Formula & Space group & System & Method & Remark & Result \\
\hline
surface reaction HCOOH_ads → HCOO_ads + H_ads on single-crystal Ni(111) & - & - & rev-vdW-DF2 & not checked against measurements & reaction energy E$_{rxn}$, non-interacting separate adsorbates -0.71 eV \\
CCCCC/θ-CuAl$_{2}$(001) (Al-terminated) & - & - & optB88-vdW//rev-vdW-DF2 & the same calculation in rev-vdW-DF2 missed its lab check; the surface itself rearranges & formation energy with CH$_{4}$(g) and H$_{2}$(g) as reference states 8.45 eV \\
CH$_{2}$C(O)CHC(C)O* fragmentation step giving CH$_{2}$C(CH)O* + CCO* on an Ru(10-11) slab & - & - & RPBE//rev-vdW-DF2 & - & transition-state energy relative to the adsorbed reactant 0.83 eV \\
gas-phase reaction InMe2(OSiH3) → InMe(OSiH3) + Me & - & - & ωB97M-V//PBE0-D3(BJ) in PySCF & not checked against measurements & bond-breaking enthalpy at 298 K 265.4 kJ mol⁻¹ \\
gas-phase dissociative ionization e⁻ + Ph → C6H4 (SMILES c1ccccc#1) + H⁺ + 2 e⁻ & - & parent molecule: phenyl radical & CCSD(T)//ωB97X-D3(BJ) & not checked against measurements & thermochemical threshold E$_{th}$(0 K) 17.06 eV \\
β-Ga2O3 & C2/m & Be on Ga's site, tetrahedral Ga site, charge -1, no free-carrier scattering, 1e20 defects/cm³, 300 K, relaxation-time approximation & r2SCAN + T-matrix and Boltzmann transport & this method missed its lab check on dopants that give free carriers; the defect's scattering is probably a little low; the change in the bonds probably reaches beyond the atoms calculated & vibrational frequency below which modes carry 50% of the phonon heat flux 2.2 THz; phonon mean-free-path threshold below which 50% of heat conduction occurs 89 nm \\
amorphous InGaZnO4 of low density (4.75 g/cm³) & - & O atom (bonded to 2 Ga and 1 Zn; 2.82 Å from the defect) at an O vacancy holding one H (charge +1; as H on metal; the missing O was bonded to 2 Ga and 1 Zn; nearest metals Ga at 1.7 Å, Ga at 1.9 Å, Zn at 2.3 Å, Ga at 3.6 Å and In at 3.8 Å) & r2SCAN meta-GGA & not checked against measurements; a learned potential made the glass; without the cell's charged background, about 0.2 eV higher per unit of positive charge; with the core hole its sign may differ & initial-state O 1s core-level binding energy shift relative to the O average in the defect-free film 0.52 eV; initial-state O 1s core-level binding energy shift relative to the same atom in the defect-free structure 0.31 eV \\
fcc Cu Σ9 (221)[1-10] symmetrical tilt grain boundary containing Ti & - & occupying Cu lattice sites, 1.3 solutes per nm² & r2SCAN meta-GGA & - & d$_{min}$(Ti-Cu) 2.41 Å; QTAIM (Bader) atomic charge of the Ti solute 1.42 e; GB expansion along the plane normal, referenced to the clean GB 0.03 Å \\